Calculated properties

We ran r²SCAN on Ga5Ru4Zn (No. 123) and found that its bulk modulus is 183 GPa.